Co2Cu3Ni3 (Pm) / TASK / density of states within about 0.2 eV of the Fermi level: 0.732 states/eV per atom / spin polarisation near the Fermi level: -64.06 % / largest spin moment on one atom: 2.015 μB
monoclinic Zr4Ta2SiC4 (C2/m), at 8 GPa / r²SCAN+SOC / density of states within about 0.4 eV of the Fermi level: 0.310 states/eV per atom
rhombohedral Pb3SnHgTe5 (R3m) / PET-OMat-S (machine-learned potential) / elastic constant C11: 26.63 GPa / elastic constant C12: 53.39 GPa / elastic constant C13: 25.89 GPa / elastic constant C33: 40.08 GPa / elastic constant C44: -29.51 GPa
orthorhombic BaPbTi2O6 (Pmm2) / PBEsol (remark: doubtful) / electron effective mass: 0.67 m_e